Calculated properties

an α-In2Se3-type monolayer of Ga2SSe2 (S-Ga-Se-Ga-Se from the bottom), the polar form is the one with its fourfold metal below, uniform polarization reversal at fixed lattice, starting with the fourfold metal below and sixfold above, s is the path length over all atoms by r2SCAN+rVV10 (remark: not checked against measurements) => electrostatic potential step ΔV at path length s = 2.27 Å (upper minus lower vacuum) 0.26 V, electrostatic potential step ΔV at path length s = 2.58 Å (upper minus lower vacuum) 0.51 V, electrostatic potential step ΔV at path length s = 2.89 Å (upper minus lower vacuum) 0.78 V, electrostatic potential step ΔV at path length s = 3.31 Å (upper minus lower vacuum) 1.15 V, electrostatic potential step ΔV at path length s = 3.64 Å (upper minus lower vacuum) 1.39 V, electrostatic potential step ΔV at path length s = 3.96 Å (upper minus lower vacuum) 1.54 V